Calculated properties

Compound, Space group, Case, measured, Functional, Remark, Result
V₅Te₂, "I4/mmm, No. 139", on the lattice of Ta5Te2, -, r2SCAN+D3(BJ), -, density of states within about 0.2 eV of the Fermi level 1.043 states/eV per atom
Ti₃MnS₆, "R-3, No. 148", -, -, DFT-HSE06, -, density of states within about 0.2 eV of the Fermi level 0.205 states/eV per atom; spin polarisation near the Fermi level -65.71 %; largest spin moment on one atom 4.016 μB
K₂NbCl₂Br₄, "C2/m, No. 12", -, -, DFT (LDA), -, density of states within about 0.2 eV of the Fermi level 1.052 states/eV per atom
Mn₃Ge, "Pm-3m, No. 221", +3% uniaxial strain along [001], "unstrained Mn3Ge (hexagonal, P63/mmc): ordered moment 2 μB (for Mn, neutron diffraction)", DFT (LDA), -, density of states within about 0.2 eV of the Fermi level 1.181 states/eV per atom; mean Fermi velocity 1.875 10⁵ m/s; spin polarisation near the Fermi level 63.57 %; largest spin moment on one atom 1.564 μB
La₂SnO₂, "I4/mmm, No. 139", -, -, AM05, -, density of states within about 0.2 eV of the Fermi level 0.436 states/eV per atom
TiPd₂NiGe₂, "P-4m2, No. 115", -, -, DFT-PBEsol, -, density of states within about 0.2 eV of the Fermi level 1.057 states/eV per atom
Ag₅Li₃, "P4/mmm, No. 123", at 3 GPa, -, WC, -, density of states within about 0.2 eV of the Fermi level 0.331 states/eV per atom
CaRuC, "P4/nmm, No. 129", at 4.5 GPa, -, AM05, -, density of states within about 0.2 eV of the Fermi level 0.516 states/eV per atom
HfTiSe2Te2, P3m1, at 1.5 GPa, -, r2SCAN+rVV10, -, density of states within about 0.2 eV of the Fermi level 0.265 states/eV per atom
GeWS2Se2, P-3m1, -, -, TM, -, density of states within about 0.2 eV of the Fermi level 0.214 states/eV per atom
Ti3Mo4, I4/mmm, +1.6% biaxial strain in the (001) plane, -, MS-PBEl, -, density of states within about 0.2 eV of the Fermi level 1.066 states/eV per atom
Ti₂Ag, "I4/mmm, No. 139", -1.5% uniaxial strain along [001], -, r2SCAN+D3(BJ), -, "density of states within about 0.2 eV of the Fermi level 0.521 states/eV per atom; mean Fermi velocity 3.989 10⁵ m/s; energy relative to the unstrained cell 0.377 meV/atom; uniaxial stress, positive in tension -0.853 GPa"
MnCo₂PtNi₄, "P4/mmm, No. 123", -, -, vdW-DF2, -, density of states within about 0.2 eV of the Fermi level 1.284 states/eV per atom; spin polarisation near the Fermi level -41.26 %; largest spin moment on one atom 2.881 μB
IrSn₂, "Fm-3m, No. 225", -1.5% biaxial strain in the (110) plane, -, HSE12s, -, density of states within about 0.2 eV of the Fermi level 0.341 states/eV per atom; mean Fermi velocity 8.847 10⁵ m/s
AuBi, "P2₁/m, No. 11", -, -, DFT-r2SCAN, -, density of states within about 0.2 eV of the Fermi level 0.399 states/eV per atom; mean Fermi velocity 10.79 10⁵ m/s
Ti₂Pb, "Cmcm, No. 63", -, -, MGGAC, -, density of states within about 0.2 eV of the Fermi level 1.133 states/eV per atom
LaPdCuLi, "R3m, No. 160", -, -, DFT-PBEsol, -, density of states within about 0.2 eV of the Fermi level 0.501 states/eV per atom; mean Fermi velocity 4.289 10⁵ m/s
Fe₂AgSe₂, "I4/mmm, No. 139", on the lattice of Fe2TlSe2, -, DFT-PBEsol, -, density of states within about 0.2 eV of the Fermi level 0.786 states/eV per atom; spin polarisation near the Fermi level 6.60 %; largest spin moment on one atom 2.570 μB; magnetocrystalline anisotropy (positive for an easy axis) 0.155 meV/atom; magnetocrystalline anisotropy per volume (positive for an easy axis) 1.267 MJ/m³; orbital moment of the most magnetic element 0.075 μB
Mg₂HfGa, "P4/mmm, No. 123", -, -, LDA (VWN), -, density of states within about 0.2 eV of the Fermi level 0.432 states/eV per atom; mean Fermi velocity 5.137 10⁵ m/s
L12 Ni₃In, -, +1.8% shear strain between [110] and [001], -, WC, -, density of states within about 0.2 eV of the Fermi level 1.175 states/eV per atom; mean Fermi velocity 2.149 10⁵ m/s; spin polarisation near the Fermi level -30.78 %; largest spin moment on one atom 0.182 μB
A15 Ta₃Sn, -, +2% biaxial strain in the (110) plane, -, DFT-PBEsol, -, "density of states within about 0.2 eV of the Fermi level 1.043 states/eV per atom; energy relative to the unstrained cell 7.787 meV/atom; mean in-plane stress, positive in tension 3.692 GPa"
Si₅GeSn₄, "R3m, No. 160", -0.5% biaxial strain in the (10-10) plane, -, DFT-PBEsol, -, "density of states within about 0.2 eV of the Fermi level 0.028 states/eV per atom; energy relative to the unstrained cell 0.583 meV/atom; mean in-plane stress, positive in tension -0.674 GPa"
W₃Pt, "Pm-3n, No. 223", -, -, DFT-PBEsol, -, density of states within about 0.2 eV of the Fermi level 0.869 states/eV per atom
Ca₃Hg₂AsP₃, "Cm, No. 8", -, -, BEEF-vdW, -, density of states within about 0.2 eV of the Fermi level 0.062 states/eV per atom
BaPb₃, "Pm-3m, No. 221", -, -, DFT-HSE06, doubtful, density of states within about 0.2 eV of the Fermi level 0.190 states/eV per atom; mean Fermi velocity 6.064 10⁵ m/s
PdCu, "Pmmn, No. 59", on the lattice of PdAg, -, DFT (LDA), "doubtful: the average over energy may be far from the value at the Fermi level itself, and can even change the other way", density of states within about 0.2 eV of the Fermi level 0.722 states/eV per atom
MnFe₂Pt, "I-4m2, No. 119", on the lattice of MoFe2Pt, -, HSEsol, -, density of states within about 0.2 eV of the Fermi level 0.459 states/eV per atom; spin polarisation near the Fermi level -55.20 %; largest spin moment on one atom 3.963 μB
TiCu2Al, P63/mmc, -1.5% biaxial strain in the (0001) plane, -, DFT-HSE06, -, density of states within about 0.2 eV of the Fermi level 0.263 states/eV per atom
copper(II) sulfide (CuS), "P6₃/mmc, No. 194", -, -, WC, -, density of states within about 0.2 eV of the Fermi level 0.733 states/eV per atom; mean Fermi velocity 4.526 10⁵ m/s
CrRu₃, "Pm-3m, No. 221", +2.4% uniaxial strain along [001], -, DFT-HSE06, -, density of states within about 0.2 eV of the Fermi level 0.684 states/eV per atom
La₂Ni₃ZnSb₄, "P-4m2, No. 115", +0.5% uniaxial strain along [110], -, OFR2, "doubtful: the average over energy may be far from the value at the Fermi level itself, and can even change the other way", density of states within about 0.2 eV of the Fermi level 0.397 states/eV per atom
SnBiS, "C2/m, No. 12", at 6 GPa, -, DFT-r2SCAN, -, density of states within about 0.2 eV of the Fermi level 0.203 states/eV per atom